Simulation summary

Compound  Theory  Remark  Result
single Cl atom on freestanding graphene with a pore formed by removing one C₆ ring and replacing the 6 edge atoms with N  HSE06-D3(BJ) on r2SCAN+rVV10 geometries  r2SCAN+rVV10 missed the one such barrier measured; partly strain, at r2SCAN+rVV10's lattice constant  penetration TS energy referenced to an adatom on the defect-free sheet 0.83 eV
single Si atom with free-standing divacancy-containing graphene  r2SCAN+rVV10  barely checked against measurements; bonds of the sheet break open  relative stability vs an adatom on the pristine sheet at the deepest site (negative = more stable) -7.67 eV